## a-InGaZnO4, O atom (bonded to 3 In and 1 Ga; 3.99 Å from the defect) at interstitial H (charge -1; as a hydroxyl; nearest metals Ga at 2.4 Å, In at 2.5 Å, In at 2.7 Å, In at 2.9 Å and In at 3.1 Å)
DFT (r2SCAN) results
remark: such values missed their lab check; a learned potential made the glass; metals trap two of the electrons, and in HSE06 such forms are almost never as stable as charge +1; includes a lasting rearrangement of the glass
quadrupole coupling C_Q of ¹⁷O: 2.59 MHz
field-gradient asymmetry η: 0.66

## OH-terminated amorphous SiO2 (4.1 OH nm⁻²), reaction [C2F3O2]* + Hf(NMe2)4 → NMe2* + [C2F3O2]Hf(NMe2)3 (Hf(NMe2)4 = tetrakis(dimethylamido)hafnium) at a full inhibitor layer of CF3COOH (bound by CF3COOH + OH* → C2O2F3* + H2O; 3.4 per nm²), A = 1.45 nm², P = 10 Pa
transition-state theory on HSE06-D3(BJ)//r2SCAN+rVV10 results
remark: not checked against measurements; a higher saddle may lie on the way; from a constrained structure, not a true saddle; one patch of a glass that a learned potential made; the slab has a lower form; with estimated vibrations
Arrhenius activation energy of the reaction from the adsorbed state (250 °C): 0.12 eV
log10 of the rate constant of the reaction from the adsorbed state in s⁻¹ (250 °C): 11.9
log10 of the reaction probability per collision (250 °C): -8.0

## amorphous Al2O3 with a surface OH density of 7.2 nm⁻², F atom (bonded to Al of the surface) of reacted SF4 (split into F2OS (with O from the slab, with no bond to the surface), HF (with H from the slab, with no bond to the surface) and F (on Al)), θ = 0.90 nm⁻²
r2SCAN+rVV10 results
remark: one small patch, and a learned potential made the glass; the surface is metastable, as it has a lower form; other products may be lower
bond length F-Al (to the surface): 1.68 Å
height above the adsorbate-free surface's top heavy atom: -0.1 Å

## cubic B6 Ni23 in Fm-3m, no. 225
RPBE//rev-vdW-DF2 results
remark: not checked against measurements
harmonic enthalpy of formation at 298 K: -0.188 eV/atom

## amorphous In-Ga-Zn oxide (In:Ga:Zn = 1:3:2), O atom (bonded to 2 Ga and 1 Zn; 3.99 Å from the defect) at interstitial H (charge -1; as a hydroxyl; nearest metals Zn at 2.6 Å, In at 2.6 Å, In at 2.7 Å, Ga at 3.0 Å and Ga at 3.1 Å)
DFT (r2SCAN) results
remark: not checked against measurements; a learned potential made the glass; metals trap two of the electrons, and in HSE06 such forms are almost never as stable as charge +1; without the cell's charged background, about 0.2 eV higher per unit of positive charge; with the core hole its sign may differ
initial-state O 1s binding-energy shift (relative to its element's mean in the defect-free film): 0.08 eV
initial-state O 1s binding-energy shift (relative to the same atom without the defect): -0.04 eV

## gaseous Ta(OMe)2⁻, triplet, anion of: dimethoxotantalum
PBE0-D3(BJ)//ωB97X-D3(BJ) results
remark: the singlet is spin-contaminated, so the true gap is probably about twice this; a ground state's spin is unsure
electronic energy of the singlet relative to the triplet: 0.23 eV

## gaseous Nb(OEt)5, name: pentaethoxoniobium
ωB97M-V//ωB97X-D3(BJ) results
O 2p share of the orbital emptied by vertical ionization: 77 %
H 1s share of the orbital emptied by vertical ionization: 10 %
C 2p share of the orbital emptied by vertical ionization: 10 %
root-mean-square radius of the orbital emptied by vertical ionization: 2.0 Å

## orthorhombic titanium disilicide in Cmcm, no. 63, P_Si center, Wyckoff 4c site of Si, shortest interatomic distance 2.51 Å (to Si)
LAK + defect scattering theory results
remark: not checked against measurements
residual resistivity in the dilute limit (averaged over directions): 4.07 μΩ cm per at.%

## Si–N bond cleavage by aqueous H2PO4⁻ in the silicon nitride cluster model SiF3-N(SiH3)2, extra explicit waters: 3, etchant: 1 M, mechanism: associative
r2SCAN-D4/SMD//B3LYP-D4 results
remark: this method missed its lab check; another path, with a much lower barrier, may be taken instead; ωB97M-V's Si-N barriers are far below those from measured etch rates
Gibbs energy barrier at 25 °C (largest rise from the reactants or any minimum reached first): 35.8 kJ/mol
log10 of the Eyring rate per bond in s⁻¹ (25 °C, 1 mol/L of etchant): 6.5

## a free-standing (100) film of 6 cation layers cut from polar orthorhombic (Pca21) ZrO2, polar axis c, with 1 NH3 taken up on each face per 26 Å² cell
HSE06 on r2SCAN+rVV10 geometries results
remark: not checked against measurements; sensitive to the arrangement of H; the k-mesh can miss a band edge
ionisation energy (mean of both faces): 6.67 eV
electron affinity (mean of both faces): 1.82 eV
computed band gap (counting any surface states): 4.85 eV

## a-InGaZnO (In:Ga:Zn = 2:2:1), O atom (bonded to 2 In and 1 Ga; 2.49 Å from the defect) at interstitial H (charge -1; as H on metal; nearest metals In at 2.0 Å, Ga at 2.1 Å, In at 2.2 Å, Ga at 2.6 Å and Ga at 3.0 Å)
DFT (r2SCAN) results
remark: such values missed their lab check; a learned potential made the glass; usually not the lowest form at this charge
quadrupole coupling C_Q of ¹⁷O: -3.85 MHz
field-gradient asymmetry η: 0.81

## reaction of adsorbed Si2H6 with adsorbed I to give adsorbed SiH3SiH2 and HI on the Si-terminated hexagonal MoSi2(10-11) surface
rev-vdW-DF2 results
remark: not checked against measurements; the surface itself rearranges; a bond is so stretched that an adsorbate may be little more than its pieces
reaction energy (each species adsorbed separately): 0.53 eV

## the gas-phase reaction MoCl4(PMe3)2 + SiH4 → MoHCl3(PMe3)2 + SiH3Cl
r2SCAN-D4//PBE0-D3(BJ) results
remark: not checked against measurements; oxidative addition wasn't searched
activation enthalpy at 298 K (one step, from separated reactants): 139.3 kJ/mol

## an adlayer of CH3O on Si-terminated NbSi2(10-12), 1.53 nm² cell
optB88-vdW//rev-vdW-DF2 results
remark: not checked against measurements; the surface itself rearranges; may be far too high, as forms that rebuild the surface were set aside
mean formation energy per adsorbate (12.4 per nm², against CH4(g), H2O(g) and H2(g)): 0.44 eV
mean formation energy per adsorbate (13.0 per nm², against CH4(g), H2O(g) and H2(g)): 0.53 eV

## the reaction TiCp2* → Ti(Cp)* + (Cp)* on Al-terminated Al3Ti(110)
r2SCAN+rVV10//rev-vdW-DF2 results
remark: this method puts whole depositions too far uphill; a bond is so stretched that an adsorbate may be little more than its pieces
reaction energy (each species adsorbed separately): -0.60 eV

## I⁺ elimination from TaOI2⁺ in vacuum to yield TaOI
ωB97M-V//ωB97X-D3(BJ) results
remark: not checked against measurements; includes a large, rough spin-orbit shift; a ground state's spin is unsure
dissociation energy at 0 K: 5.71 eV